formula  space group  case  method  remark  γ_surf [J m⁻²]
Al2 Rh3 Ta1(103) slab  P4/mmm, No. 123  -  r²SCAN  -  2.33
BaSrO2  R-3m  (10-14) surface  r²SCAN  -  0.47
F1 In2 N1 Sr6(101) slab  I4/mmm, No. 139  -  r²SCAN  -  0.58
Er1 Ho1 Os4(10-12) slab  P6_3mc, No. 186  -  r2SCAN+rVV10  -  2.62
C18 Cu1 N18 O18 Rb17(100) slab  C2, No. 5  -  r²SCAN  -  0.44
Ge3 La1 Ni3(001) slab  P4/nmm, No. 129  no spin  r²SCAN  -  0.79
O6 Ta2 Zn1(201) slab  C2, No. 5  -  PBEsol  -  0.68
Al1 La3 Mn1 S7(11-21) slab  P6_3, No. 173  -  r²SCAN  may be polar  0.77
ScWB3  Cmcm  (170) surface  r²SCAN  -  2.74
Al39 Hf2 Ti19(001) slab  Pmmm, No. 47  -  r²SCAN  -  1.70
CaLaAlO4  I4mm  (100) surface  r²SCAN  -  1.39
Ag1 Br2 Cl2 Y1(310) slab  Cmmm, No. 65  -  r²SCAN  -  0.08